silicon-rich hydrogenated amorphous silicon nitride (SiN:H) with 13% H (modelled as Si52N56H16), reaction Si-H + HCl → Si-Cl + H2 of one molecule with one Si-H bond, at one 1.49 Å bond picked as typical, with the attacked Si bonded to 1 H, 1 N and 2 Si, and the leaving H to 1 Si / r2SCAN+rVV10 (remark: this method missed its lab check on reaction energies; the glass is a bond-switching model) / free energy of reaction (each gas at 1 bar, with the by-product removed to the gas, 25 °C): -0.19 eV / free energy of reaction (each gas at 1 bar, with the by-product removed to the gas, 400 °C): -0.09 eV / free energy of reaction (each gas at 1 bar, with the by-product removed to the gas, 900 °C): 0.03 eV
amorphous Hf2Si2O5N2, reaction Hf-O + HCl → Hf-Cl + H-O of one molecule with one Hf-O bond, at one 2.24 Å bond picked for a low transition state, with the attacked Hf bonded to 3 O and 2 N, and the leaving O to 1 Si and 2 Hf at angles of 110° and 112° to the bond / r2SCAN+rVV10 (remark: this method missed its lab check on reaction energies; a learned potential made the glass; other bonds change too; the search is unsure in glasses with a metal; the molecule falls apart with no barrier; the attacked bond doesn't fully break; includes a lasting rearrangement of the glass) / free energy of reaction (each gas at 1 bar, 25 °C): -0.04 eV / free energy of reaction (each gas at 1 bar, 400 °C): 0.57 eV / free energy of reaction (each gas at 1 bar, 900 °C): 1.35 eV